Computed values

1. CoPt2Ni intermetallic [Pmm2, No. 25], (110) slab, 8.6 Å thick layer: r2SCAN magnetic moment 0.95 Bohr magnetons per atom
2. (010) orthorhombic CoMnGe surface, 5.6 Å thick layer: r2SCAN magnetic moment 1.76 Bohr magnetons per atom
3. CoPt2Cu intermetallic [P4/mmm, No. 123], (110) slab, 5.7 Å thick layer: r2SCAN magnetic moment 0.75 Bohr magnetons per atom
4. Fe3N2 (iron nitride) [Pnma, No. 62]: HSE06 magnetic moment 1.76 Bohr magnetons per atom